CaI2 in R-3m, Te substituting for I, 1 in 24 by r²SCAN+D3(BJ) (remark: doubtful: differences from other cells or methods may come from unequal k-meshes, smearings or other settings) -> highest spin moment of any atom 0.604 μB
HfS3 in P2_1/m, Au_{S} defect (site 1 of 3), 1 out of 24 by r²SCAN+D3(BJ) (remark: doubtful) -> total magnetic moment per cell 0.333 μB, highest spin moment of any atom 0.131 μB
Ga2Te5 in I4/m, Nb substituting for Te (3-fold site), 1 in 20 by PBEsol+DMFT -> largest paramagnetic-state d-shell local moment at long times 0.775 μB, maximum equal-time d-shell moment 1.827 μB
GaCo7 in Fm-3m by PBEsol+DMFT -> largest paramagnetic-state d-shell local moment at long times 0.804 μB, maximum equal-time d-shell moment 1.665 μB
VPdAu in I4mm by SevenNet-0 (machine-learned potential) -> ΔEf -0.19 eV per atom
Sc2Te in C2/m by PBEsol -> ΔEf -0.79 eV per atom
Cu4AgNi in P-3m1, (10-10) facet, t_film = 6.7 Å by r2SCAN -> net magnetic moment μ 0.10 Bohr magnetons per atom
In3AuRh2Y3 in P-62m, Cd_{In} defect, with 11.1% cadmium by WC -> density of states within about 0.4 eV of the Fermi energy 0.637 states/eV per atom
RuTaP in Pnma, v_{Ta}⁰ defect, cell size N_atoms = 24 by HSE06 -> density of states within about 0.4 eV of the Fermi energy 0.344 states/eV per atom
CuCaO2 in Cmmm by r2SCAN -> atomic volume 11.6 Å³ per atom
GaOsNbMg in F-43m, Nb_{Mg}⁰ defect, cell size N_atoms = 32 by r2SCAN (remark: doubtful: the moment doesn't fit the electron count, so bands are partly filled on this k-mesh) -> total magnetic moment per cell 1.667 μB, highest spin moment of any atom 0.715 μB
AlGa2Ni2 in P-3m1, (11-20) facet, t_film = 8.0 Å by HISS+SOC -> vacuum work function 4.86 eV
PbMg4Ba4Ge3 in I4mm by PBEsol -> longitudinal sound velocity vl (polycrystalline) 3.563 km/s, polycrystalline shear wave velocity 2.121 km/s, ΘD (elastic) 227.1 K
Ga3In2P4As in Imm2 by PBEsol -> a 3.995 angstrom, b-axis lattice constant 3.995 angstrom, cell parameter along the c axis 28.38 angstrom, density 4.674 g/cc, average distance from each atom to its closest neighbor 2.430 angstrom, minimum atomic pair distance r_min 2.382 angstrom
Ga2PdSc3 in P4/mmm, (101) facet, t_film = 12.6 Å by HISS -> density of states within about 0.2 eV of the Fermi energy 0.418 states/eV per atom
Al5Cu2Co2Ir in C2/m by HSE06 -> calculated electronic band gap 0.00 eV
SnHf3N2 in P6_3/mmc, v_{Hf}⁰ defect (3-fold site), 36-atom supercell, elemental reference states by PET-OMat-S (machine-learned potential) -> formation energy 1.60 eV
TiSn2O4 in P4_2/mbc, Na_{Sn} defect, 1 out of 8 by HSE06 -> substitutional energy -0.27 eV
Hg2GeSiP4 in I-4 by PBEsol -> B0 80 GPa
ZnTl2I4 in P2_1, v_{Tl}⁰ defect (site 1 of 2), 28-atom supercell, elemental reference states by r2SCAN -> formation energy 2.42 eV
Cu3Au-type Cu3Pd by HSE06 -> density of states within about 0.2 eV of the Fermi energy 0.269 states/eV per atom, avg. Fermi velocity vF 9.587 10⁵ m/s
GeSe2 in C2/m, Te substituting for Se, 1 in 24 by HSE06+D3(BJ) -> calculated max. energy gap near EF 1.448 eV, calculated E_LUMO − E_HOMO 1.448 eV; vs measured: undoped GeSe2 (amorphous): optical gap = 2.1 eV (298 K)
Ga2Mn2Se5 in P-3m1, sheet, N = 2 layers by rVV10 (remark: not the ground state) -> density of states within about 0.2 eV of the Fermi energy 0.284 states/eV per atom, highest spin moment of any atom 4.263 μB
L12 Co3Ti in Pm-3m, Re_{Ti} defect, 1 out of 8 by PBEsol+DMFT -> largest paramagnetic-state d-shell local moment at long times 0.332 μB, maximum equal-time d-shell moment 1.613 μB